Calculated properties

## cubic Ni4ScLu in F-43m
DFT (r2SCAN) results
closest Ni–Ni contact distance: 2.45 Å
distance between the nearest lutetium and nickel atoms: 2.87 Å
distance between the nearest scandium and nickel atoms: 2.87 Å

## orthorhombic Fe2Zr3Si3 in Cmcm
DFT (r2SCAN) results
distance between the nearest iron and silicon atoms: 2.30 Å
distance between the nearest zirconium and silicon atoms: 2.75 Å

## monoclinic Fr6At2Br3 in C2/m
r²SCAN+rVV10 results
distance between the nearest francium and bromine atoms: 3.69 Å
distance between the nearest francium and astatine atoms: 3.95 Å

## tetragonal Y4Sb2Te in I-42d
r²SCAN+rVV10 results
distance between the nearest yttrium and antimony atoms: 3.05 Å
distance between the nearest yttrium and tellurium atoms: 3.07 Å

## MoGa3 in C2/m
DFT (r2SCAN) results
distance between the nearest molybdenum and gallium atoms: 2.56 Å
closest Ga–Ga contact distance: 2.58 Å

## orthorhombic CuIr6Rh5 in Immm
DFT (r2SCAN) results
closest Rh–Rh contact distance: 2.67 Å
distance between the nearest rhodium and iridium atoms: 2.68 Å
distance between the nearest iridium and copper atoms: 2.69 Å

## monoclinic RhCoLa3 in P2_1/m
DFT (r2SCAN) results
closest Co–Co contact distance: 2.23 Å
distance between the nearest lanthanum and rhodium atoms: 2.80 Å
distance between the nearest lanthanum and cobalt atoms: 2.88 Å

## BaMgGeS4 in Fdd2
r²SCAN+rVV10 results
distance between the nearest germanium and sulfur atoms: 2.20 Å
distance between the nearest magnesium and sulfur atoms: 2.40 Å
distance between the nearest barium and sulfur atoms: 3.20 Å

## tetragonal AlRh5Zr2B2 in P4/mbm
DFT (r2SCAN) results
distance between the nearest rhodium and boron atoms: 2.22 Å
distance between the nearest zirconium and boron atoms: 2.62 Å
distance between the nearest rhodium and aluminum atoms: 2.63 Å

## orthorhombic NaBr·H2O in Pmma
r²SCAN+rVV10 results
distance between the nearest oxygen and hydrogen atoms: 0.98 Å
distance between the nearest sodium and oxygen atoms: 2.34 Å
distance between the nearest hydrogen and bromine atoms: 2.37 Å

## orthorhombic V2Pt3Se8 in Pbam
DFT (r2SCAN) results
distance between the nearest platinum and selenium atoms: 2.42 Å
distance between the nearest vanadium and selenium atoms: 2.47 Å

## orthorhombic In9Au2La3 in Immm
DFT (r2SCAN) results
closest In–In contact distance: 2.86 Å
distance between the nearest gold and indium atoms: 2.89 Å
distance between the nearest lanthanum and gold atoms: 3.32 Å
distance between the nearest lanthanum and indium atoms: 3.35 Å

## seligmannite (CuPbAsS3)
DFT (r2SCAN) results
distance between the nearest copper and sulfur atoms: 2.26 Å
distance between the nearest arsenic and sulfur atoms: 2.27 Å
distance between the nearest lead and sulfur atoms: 2.81 Å

## orthorhombic Pt4Y3Si4 in Immm
DFT (r2SCAN) results
distance between the nearest platinum and silicon atoms: 2.46 Å
distance between the nearest yttrium and silicon atoms: 2.93 Å

## Cs2YCu3F12 in C2/m
DFT (r2SCAN) results
distance between the nearest copper and fluorine atoms: 1.90 Å
distance between the nearest yttrium and fluorine atoms: 2.13 Å
distance between the nearest cesium and fluorine atoms: 3.01 Å

## tetragonal CuMnLa2As2O2 in P-4m2
DFT (r2SCAN) results
distance between the nearest lanthanum and oxygen atoms: 2.38 Å
distance between the nearest copper and arsenic atoms: 2.49 Å
distance between the nearest manganese and arsenic atoms: 2.49 Å

## PtPS in Pbcn
r²SCAN+rVV10 results
distance between the nearest phosphorus and sulfur atoms: 2.13 Å
distance between the nearest platinum and phosphorus atoms: 2.27 Å

## cubic SnRhRuZr in F-43m
DFT (r2SCAN) results
distance between the nearest ruthenium and tin atoms: 2.80 Å
distance between the nearest zirconium and rhodium atoms: 2.80 Å
distance between the nearest zirconium and ruthenium atoms: 2.80 Å

## rhombohedral Bi6InMg7 in R3
r²SCAN+rVV10 results
distance between the nearest magnesium and bismuth atoms: 2.91 Å
distance between the nearest indium and bismuth atoms: 3.14 Å

## hexagonal Ag5Mg in P-62m
DFT (r2SCAN) results
closest Ag–Ag contact distance: 2.91 Å
distance between the nearest magnesium and silver atoms: 2.91 Å

## orthorhombic In5Pd3Mg2 in Cmc2_1
DFT (r2SCAN) results
distance between the nearest palladium and indium atoms: 2.65 Å
distance between the nearest magnesium and palladium atoms: 2.72 Å

## tetragonal TaIrMgO6 in P4_2nm
DFT (r2SCAN) results
distance between the nearest iridium and oxygen atoms: 1.92 Å
distance between the nearest tantalum and oxygen atoms: 1.98 Å
distance between the nearest magnesium and oxygen atoms: 2.03 Å

## trigonal NpCrAgO6 in P-31c
r²SCAN+U results
distance between the nearest chromium and oxygen atoms: 1.91 Å
distance between the nearest neptunium and oxygen atoms: 2.05 Å
distance between the nearest silver and oxygen atoms: 2.30 Å

## RuAgAs in P4/nmm
DFT (r2SCAN) results
distance between the nearest ruthenium and arsenic atoms: 2.44 Å
distance between the nearest silver and arsenic atoms: 2.58 Å

## monoclinic In3Rh2La3 in C2/m
DFT (r2SCAN) results
distance between the nearest lanthanum and rhodium atoms: 2.65 Å
distance between the nearest rhodium and indium atoms: 2.72 Å
distance between the nearest lanthanum and indium atoms: 3.34 Å
closest In–In contact distance: 3.38 Å

## monoclinic C11H12N6O3 in Cc
r²SCAN+rVV10 results
distance between the nearest hydrogen and nitrogen atoms: 1.02 Å
distance between the nearest carbon and hydrogen atoms: 1.08 Å
distance between the nearest oxygen and nitrogen atoms: 1.24 Å
distance between the nearest carbon and nitrogen atoms: 1.31 Å

## monoclinic Sc3NpB4O12 in C2
DFT (r2SCAN) results
distance between the nearest boron and oxygen atoms: 1.37 Å
distance between the nearest scandium and oxygen atoms: 2.06 Å
distance between the nearest neptunium and oxygen atoms: 2.44 Å

## rhombohedral Al2Zn7Sc3 in R-3m
DFT (r2SCAN) results
closest Zn–Zn contact distance: 2.55 Å
distance between the nearest zinc and aluminum atoms: 2.59 Å
distance between the nearest scandium and zinc atoms: 2.98 Å
distance between the nearest scandium and aluminum atoms: 3.01 Å

## hexagonal GaCuHf in P6_3/mmc
DFT (r2SCAN) results
distance between the nearest copper and gallium atoms: 2.42 Å
distance between the nearest hafnium and copper atoms: 2.89 Å

## tetragonal Ir4Tm5Ge10 in P4/mbm
DFT (r2SCAN) results
closest Ge–Ge contact distance: 2.44 Å
distance between the nearest iridium and germanium atoms: 2.44 Å
distance between the nearest thulium and germanium atoms: 2.88 Å

## orthorhombic Co2(AsO4)(OH) (cobalt(II) arsenate hydroxide) in Pnnm
r²SCAN+U results
distance between the nearest hydrogen and oxygen atoms: 0.97 Å
distance between the nearest arsenic and oxygen atoms: 1.69 Å
distance between the nearest cobalt and oxygen atoms: 2.00 Å

## monoclinic Au3BaSi2 in C2/m
DFT (r2SCAN) results
distance between the nearest gold and silicon atoms: 2.40 Å
distance between the nearest barium and gold atoms: 3.37 Å